isolated Pd adatom on the bare Si–O–Si-reconstructed α-quartz SiO2(0001) slab
functional: r2SCAN+rVV10
nearest-neighbor O distance at the lowest-energy site: 2.25 Å
height above the topmost atom of the clean surface at the most stable adsorption site: 1.94 Å
q_Bader at the most stable adsorption site: 0.03 e
size of the adatom's Hirshfeld spin moment at its lowest-energy binding site: 0.00 μB

substrate-free Hf0.5Zr0.5O2 film 6 cation layers thick, cut parallel to the (001) plane of the tetragonal P42/nmc crystal, clean slab, Hf and Zr on alternating planes, indexed to a 3.6 × 3.6 × 5.2 Å bulk cell
functional: LDA on r2SCAN+rVV10 geometries
remark: not checked against measurements; it may have no barrier to the lower form; only metastable
surface energy γ (mean of both faces): 1.70 J/m^2
E − E(bulk monoclinic P21/c): 538.8 meV per cation
magnitude of the vacuum-level step across the film: 0.00 eV

ZrSiO4 in I4_1/amd, defect pair of an O-site vacancy and a P-for-Si substitution (V_O–P_Si), charge 0, spin 1/2, about Cs symmetry, nucleus: O with 1 Si at 1.63 Å and 2 Zr at 2.16 to 2.19 Å, 2.16 Å from the atom with the most spin
functional: r2SCAN on HSE06 geometries
remark: in a test radical the isotropic part was over 25% off the all-electron value
isotropic ¹⁷O HFCC: 1.97 MHz
anisotropic ¹⁷O hyperfine coupling constant b (A∥ = a + 2b): -1.49 MHz

second intermediate in the aqueous cleavage of the Si-Si bond of Si(OH)3-Si(SiH3)2GeH3 (a cluster model of SiGe) by F⁻, 3 further explicit waters, etchant at 1 mol/L, associative path; at this point: with the bond broken and a new group on the center
functional: ωB97M-V/SMD//B3LYP-D4
intrinsic atomic orbital partial charge on the central silicon atom: 1.99 e
q_IAO(leaving Si): -0.47 e
Wiberg bond order (WBO) of the new silicon–fluorine bond: 0.61

initially bare α-Al2O3(1-102), after replacing 1.6 O per nm² by S, reaction O(surface) + H2S(g) → S(surface) + H2O(g), periodic surface cell, 1.22 nm² in area
functional: rev-vdW-DF2//r2SCAN+rVV10
remark: not checked against measurements
average reaction energy from zero to this coverage: 0.62 eV
average reaction energy from 0.8 per nm² to this coverage: 0.63 eV

clean (110) face of TiO2 in the rutile structure, C atom (in C6H18HfN3; bonded to 3 H and N; one of 6 alike) of reacted Hf(NMe2)4 (split into C6H18HfN3 (on O and Ti) and C2H6N (on Ti)), areal coverage of 0.87 per square nanometer
functional: r2SCAN+rVV10
remark: other products may be lower
minimum bond distance r_min(C–H): 1.08 Å
largest bond length d(C–H): 1.10 Å
C–N bond length: 1.47 Å
z coordinate relative to the highest non-hydrogen atom of the slab without adsorbate: 1.5 Å

β-Ga2O3 in C2/m, defect pair of a Ga-site vacancy and a Ca-for-Ga substitution (V_Ga–Ca_Ga), at Ga sites with 4 O neighbors (average 1.84 Å) and 6 O neighbors (average 2.00 Å), spin moment 0 μB in the -2 charge state and 1 μB in the -3 charge state, with the -2 charge state in a metastable structure
functional: r2SCAN
remark: one charge is never the lowest (negative U); may be a broken-symmetry spin state; the pair isn't bound at some charges; an unsure charge correction; the host also self-traps holes; from an extrapolated curve; such barriers missed their lab check, and real ones can be far lower
classical barrier for hole capture at charge state -3 (configuration-coordinate diagram): 0.07 eV
Eb (Marcus), hole capture, q = -3: 0.01 eV

the first transition state in the aqueous cleavage of the Si-N bond of Si(NH2)(OH)2-NHSiH3 (a cluster model of silicon nitride) by H3PO4 with H3O⁺, 3 further explicit waters, etchant at 1 mol/L, its parts already together, associative path; at this point: Si-O forms
functional: ωB97M-V/SMD//B3LYP-D4
WBI(Si–N_leaving): 0.84
intrinsic atomic orbital partial charge on the central silicon atom: 1.84 e
q_IAO(leaving N): -1.18 e
WBI of the forming Si–O bond: 0.16